{"formula": "CuIn₃Sb₂Te₂", "sg": "P4̄m2", "xc": "DFT (PBEsol)", "net magnetic moment [μB per atom]": 0.0}
{"formula": "Cu₂CdSiSe₄", "sg": "Pmn2₁", "xc": "DFT (PBEsol)", "density [g/cm³]": 5.53, "energy above competing phases [meV/atom]": -2}
{"formula": "Sc2GeO5", "sg": "C2/c", "xc": "HSE06 hybrid DFT", "calculated least direct gap [eV]": 6.18, "calculated band gap with spin-orbit coupling [eV]": 6.18}
{"formula": "YMoB4", "sg": "Pbam", "experiment": "band gap 0.28 eV (resistivity vs temperature)", "xc": "HSE06 hybrid DFT", "calculated least direct gap [eV]": 0.64, "calculated band gap with spin-orbit coupling [eV]": 0.52}
{"formula": "NdSbSe", "sg": "Pnma", "xc": "r2SCAN meta-GGA", "remark": "4f levels left out", "calculated band gap [eV]": 0.0}
{"formula": "CaHfN2", "sg": "R-3m", "xc": "DD-r2SCANH with spin-orbit coupling", "calculated band gap [eV]": 1.6}
{"formula": "MnCoAl₂", "sg": "P4/mmm", "xc": "r2SCAN meta-GGA", "largest atomic moment [μB]": 2.89, "magnetisation [T]": 0.60, "size of the spin polarisation at Fermi level [%]": 10, "lead of parallel spins over the best other order [meV per magnetic atom]": 58}
{"formula": "Ti₅Si₃C", "sg": "P6₃/mcm", "xc": "DFT (PBEsol)", "shear modulus [GPa]": 124, "Young's modulus [GPa]": 297}
{"formula": "Ag2CdO4", "sg": "I41/a", "xc": "r2SCAN meta-GGA", "formation energy [eV per atom]": -0.5}
{"formula": "Sb₂Te₃", "sg": "R3̄m", "xc": "the study of doping limits (r2SCAN+rVV10, against HSE06's band edges)", "n-type doping limit below the conduction-band bottom [eV]": 0.21, "p-type doping limit above the valence-band top [eV]": -0.54}
{"formula": "GdSbTe₃", "sg": "R3m", "xc": "r2SCAN+rVV10", "density [g/cm³]": 6.52, "energy above competing phases [meV/atom]": 36, "cohesive energy [eV/atom]": 3.77}
{"formula": "Ta₂V₃Ge", "sg": "P6₃/mmc", "xc": "r2SCAN+rVV10", "net magnetic moment [μB per atom]": 0.0}
{"formula": "Ca₂₆HgO₂₇", "sg": "Fm3̄m", "xc": "r2SCAN0", "calculated band gap [eV]": 5.4}
{"formula": "Y₅Mo₂O₁₂", "sg": "C2/m", "xc": "r2SCAN meta-GGA", "elongation of the equilibrium shape": 1.29, "flatness of the equilibrium shape": 1.21, "share of the equilibrium shape on its main form of face [%]": 52, "mean surface energy of the equilibrium shape [J/m²]": 1.22, "formation energy of a 5 nm particle [eV per atom]": -3.216, "sphericity of the equilibrium shape": 0.89}
{"formula": "Li2NiGa", "sg": "F-43m", "xc": "r2SCAN meta-GGA", "net magnetic moment [μB per atom]": 0.0}
{"formula": "SrV₁₀O₁₅", "sg": "Cmce", "case": "(001) surface", "xc": "r2SCAN+U", "remark": "with the H2O split", "adsorption energy of H2O on a metal or metalloid ion [eV]": -2.28, "adsorption energy of CO on a metal or metalloid ion less that of H2O [eV]": 0.61}